Relaxed structures from a DFT study of the ligand transfer F* + SiCl4 → Cl* + SiFCl3, which hands Cl to a top Al atom (originally bonded to 2 O and 2 F; already with 1 Cl in place of as many F) on fluorinated α-Al2O3(0001), with 10.2 F per nm²

They can include metastable forms and reference structures, such as a clean host or a free molecule. Learned potentials proposed many of the starting structures, and made any amorphous part.

A slab (Al56Cl2F26O70), relaxed in r2SCAN+rVV10 with the first 42 atoms held:
154
Lattice="12.5758 0 0 -6.2879 10.891 0 0 0 30" pbc="T T F"
F 8.126 1.446 6.001
F 3.639 3.002 6.001
F -0.848 4.56 6
F 7.23 6.113 6.001
F 2.74 7.672 6
F -1.755 9.225 6
F 6.331 10.783 6
Al 0.031 0.167 7.603
Al 8.114 1.724 7.604
Al 3.624 3.28 7.603
Al -0.867 4.836 7.604
Al 7.217 6.391 7.604
Al 2.726 7.947 7.604
Al -1.766 9.503 7.603
F 8.436 0.029 8.319
F 3.944 1.584 8.319
F -0.547 3.14 8.318
F 7.538 4.697 8.318
F 3.046 6.253 8.318
F -1.445 7.808 8.318
F 6.639 9.364 8.318
O 11.106 0.622 8.385
O 1.325 1.072 8.357
O 6.614 2.178 8.385
O 9.409 2.628 8.357
O 2.123 3.734 8.385
O 4.918 4.184 8.357
O -2.368 5.29 8.385
O 0.427 5.74 8.357
O 5.716 6.846 8.385
O -4.065 7.295 8.357
O 1.225 8.402 8.385
O 4.02 8.852 8.357
O -3.267 9.957 8.384
O -0.472 10.407 8.357
Al 5.508 1.033 9.221
Al 1.017 2.589 9.221
Al 9.102 4.145 9.221
Al 4.61 5.701 9.221
Al 0.118 7.257 9.221
Al -4.372 8.813 9.221
Al 3.712 10.369 9.221
Al 2.662 0.47 9.542
Al 10.747 2.026 9.542
Al 6.256 3.581 9.543
Al 1.764 5.138 9.543
Al -2.727 6.693 9.542
Al 5.357 8.249 9.543
Al 0.866 9.805 9.542
O 4.288 0.11 10.467
O 6.813 0.526 10.487
O 9.61 0.9 10.467
O -0.203 1.666 10.468
O 2.321 2.082 10.487
O 5.118 2.456 10.467
O 7.882 3.222 10.467
O 10.406 3.638 10.488
O 0.627 4.011 10.467
O 3.391 4.778 10.468
O 5.915 5.194 10.488
O 8.712 5.567 10.467
O -1.101 6.333 10.467
O 1.424 6.749 10.487
O 4.22 7.123 10.467
O 6.984 7.889 10.468
O -3.068 8.305 10.487
O -0.271 8.679 10.466
O 2.493 9.446 10.468
O 5.017 9.861 10.488
O -4.763 10.235 10.467
Al 0.015 0.01 11.296
Al 8.099 1.566 11.296
Al 3.608 3.122 11.295
Al -0.883 4.678 11.295
Al 7.201 6.233 11.296
Al 2.709 7.789 11.296
Al -1.782 9.345 11.294
Al 5.376 1.03 11.821
Al 0.884 2.586 11.82
Al 8.968 4.142 11.821
Al 4.477 5.698 11.821
Al -0.014 7.254 11.821
Al -4.505 8.81 11.821
Al 3.579 10.366 11.821
O 11.152 0.515 12.63
O 1.102 0.93 12.649
O 3.863 1.696 12.649
O 6.662 2.071 12.627
O 9.187 2.486 12.65
O 2.17 3.627 12.629
O 4.695 4.042 12.649
O -2.322 5.183 12.629
O 0.204 5.596 12.647
O 5.763 6.738 12.63
O 8.288 7.153 12.649
O -1.526 7.919 12.648
O 1.273 8.294 12.626
O 3.797 8.709 12.65
O -3.22 9.851 12.628
O -0.695 10.264 12.646
O 8.356 0.139 12.652
O -0.627 3.251 12.652
O 7.457 4.807 12.652
O 2.966 6.363 12.652
O 6.559 9.475 12.652
Al 2.729 0.571 13.579
Al 10.812 2.127 13.58
Al 6.32 3.681 13.581
Al 1.829 5.238 13.579
Al -2.66 6.795 13.579
Al 5.422 8.35 13.58
Al 0.929 9.904 13.579
Al 12.458 0.007 13.891
Al 7.965 1.562 13.89
Al 3.476 3.117 13.89
Al -1.015 4.675 13.89
Al 7.069 6.229 13.891
Al 2.576 7.786 13.89
Al -1.913 9.342 13.888
O 6.854 0.422 14.73
O 2.367 1.977 14.733
O 10.452 3.534 14.734
O 5.96 5.089 14.735
O 1.464 6.646 14.731
O -3.022 8.202 14.732
O 5.061 9.757 14.735
F 9.532 1.013 14.805
O -0.424 1.522 14.763
F 5.044 2.565 14.796
O 7.662 3.078 14.761
F 0.55 4.125 14.804
O 3.169 4.633 14.762
F 8.635 5.681 14.805
O -1.318 6.193 14.758
F 4.142 7.236 14.805
O 6.763 7.746 14.762
F -0.345 8.79 14.793
O 2.271 9.302 14.76
F -4.839 10.348 14.805
O -2.217 10.86 14.757
Al 5.36 0.865 15.537
Al 0.868 2.43 15.517
Al 8.952 3.986 15.517
Al 4.459 5.541 15.517
Al -0.03 7.092 15.536
Al -4.52 8.653 15.517
Al 3.561 10.209 15.517
F 0.855 2.7 17.122
F 8.933 4.254 17.122
F 4.441 5.808 17.123
F -4.533 8.922 17.122
F 3.54 10.477 17.122
Cl 5.345 1.162 17.575
Cl -0.047 7.398 17.573
